Computed values

| compound | system | theory | remark | result |
|---|---|---|---|---|
| non-crystalline InGaZnO4 | O atom (bonded to 1 Ga and 2 Zn; 2.93 Å from the defect) at an O vacancy holding one H (charge -1; as H on metal; the missing O was bonded to 1 In and 3 Zn; nearest metals Zn at 1.7 Å, Zn at 1.9 Å, Zn at 2.6 Å, In at 3.1 Å and Ga at 3.3 Å) | HSE06 on r2SCAN geometries | such values missed their lab check; a learned potential made the glass; metals trap two of the electrons, and in HSE06 such forms are almost never as stable as charge +1 | nuclear quadrupole coupling constant C_Q of ¹⁷O 4.89 MHz |
| amorphous In-Ga-Zn-O (In:Ga:Zn = 2:1:1) | O atom (bonded to 2 In and 2 Zn at 1.94 to 2.20 Å), defect-free, quenched sample 6 | r2SCAN | such values missed their lab check; a learned potential made the glass | nuclear quadrupole coupling constant C_Q of ¹⁷O 0.93 MHz; asymmetry parameter η of the electric field gradient tensor 0.83 |
| amorphous ternary oxide containing indium and gallium in a mole ratio of 1 to 1 | O atom (bonded to 1 In and 2 Ga; 1.70 Å from the defect) at interstitial H (charge -1; as a hydroxyl; nearest metals Ga at 2.5 Å, Ga at 2.5 Å, Ga at 2.5 Å, In at 2.5 Å and Ga at 3.1 Å) | r2SCAN | such values missed their lab check; a learned potential made the glass; metals trap two of the electrons, and in HSE06 such forms are almost never as stable as charge +1; includes a lasting rearrangement of the glass; the sign means little, as η is near 1 | nuclear quadrupole coupling constant C_Q of ¹⁷O 3.70 MHz; asymmetry parameter η of the electric field gradient tensor 1 |
| non-crystalline In2O3 | O atom (of a hydroxyl; neighbours In at 2.16 Å (which has 5 O), In at 2.33 Å (5 O), In at 2.34 Å (6 O); H at 0.967 Å; 0.97 Å from the defect) at interstitial H (charge +1; as a hydroxyl; nearest metals In at 2.7 Å, In at 2.7 Å, In at 2.7 Å, In at 2.8 Å and In at 2.9 Å) | r2SCAN | such values missed their lab check; a learned potential made the glass | nuclear quadrupole coupling constant C_Q of ¹⁷O -6.33 MHz; asymmetry parameter η of the electric field gradient tensor 0.12 |
| amorphous ternary oxide containing gallium and zinc in a mole ratio of 5 to 1 | O atom (bonded to 3 Ga; 3.54 Å from the defect) at an O vacancy (charge 0; the missing O was bonded to 2 Ga and 2 Zn; nearest metals Ga at 1.5 Å, Ga at 1.7 Å, Zn at 2.5 Å, Zn at 2.6 Å and Ga at 3.3 Å) | HSE06 on r2SCAN geometries | such values missed their lab check; a learned potential made the glass | nuclear quadrupole coupling constant C_Q of ¹⁷O 5.28 MHz |
| amorphous In-Ga-Zn-O (In:Ga:Zn = 4:2:3) | O atom (bonded to 1 In, 2 Ga and 1 Zn; 2.83 Å from the defect) at an O vacancy holding one H (charge +1; as H on metal; the missing O was bonded to 2 In and 1 Ga; nearest metals Ga at 1.6 Å, In at 2.1 Å, In at 2.9 Å, In at 3.1 Å and Ga at 3.2 Å) | HSE06 on r2SCAN geometries | such values missed their lab check; a learned potential made the glass; the sign means little, as η is near 1 | nuclear quadrupole coupling constant C_Q of ¹⁷O 3.71 MHz |
| amorphous ternary oxide containing indium and gallium in a mole ratio of 3 to 1 | O atom (bonded to 3 In and 1 Ga; 2.71 Å from the defect) at an O vacancy holding two H (charge 0; as two H on metals; the missing O was bonded to 3 In; nearest metals In at 1.9 Å, In at 2.1 Å, In at 2.1 Å, In at 3.7 Å and In at 3.7 Å) | HSE06 on r2SCAN geometries | such values missed their lab check; a learned potential made the glass | nuclear quadrupole coupling constant C_Q of ¹⁷O 2.68 MHz |